Simulation summary

PBEsol predicts that ReBaO3 (P63mc, no. 186) (same cell size and shape as SrReO3) has a mean distance to the nearest neighbour of 2.162 Å and a mean distance from the Ba site to its 3 nearest neighbours of 2.799 Å.
PBE gives gallium(III) antimonide-I (under uniaxial strain of +1.6% in the [001] direction, other dimensions fixed) a lowest optical phonon at the zone centre (negative if imaginary) of 208.9 cm⁻¹.
MACE-MPA-0 (machine-learned potential) predicts that ScYTi2O6 (P3m1, no. 156) (remark: without LO-TO splitting) has a highest zone-center phonon frequency of 489 cm⁻¹.
LDA predicts that bcc elemental antimony has a bulk modulus of 70 GPa. Experiment gives Sb (R-3m) a bulk modulus of 38.3 GPa (298 K, isothermal).
r2SCAN gives phenacite-type trigermanium tetranitride a mean electron effective mass of 0.25 electron masses.
HSE06 predicts that Al5Ga2As5Sb2 (R3m, no. 160) has a calculated smallest direct gap of 1.162 eV.
r²SCAN+D3(BJ) predicts that a 2D slab of BiSbSe3 has a mean in-plane Young's modulus of the sheet of 68.94 N/m.
PBEsol predicts that Ga3AlAs3Sb (Amm2) (remark: doubtful: the gap is so narrow that the bands may be inverted) has a mean electron effective mass of 0.04 electron masses.
PBE predicts that Na3PSe4 (I-43m) (on the lattice of Na3SbSe4) (remark: without LO-TO splitting) has a highest zone-center phonon frequency of 391 cm⁻¹.
PBE gives Cu3InO2 (P2, no. 3) a volume of 16.2 Å³ per atom.
PBE predicts that Cu5Co3 (P-6m2) has a lattice constant a of 4.047 Å, a lattice constant c of 7.113 Å, a density of 8.140 g/cm³, a mean distance to the nearest neighbour of 2.320 Å, a shortest distance from Co to its first shell of neighbours of 2.250 Å and a longest distance from Co to its first shell of neighbours of 2.641 Å.
PET-OMAD-S (machine-learned potential) gives MoSnLi2O6 (R-3, no. 148) a volume of 10.5 Å³ per atom.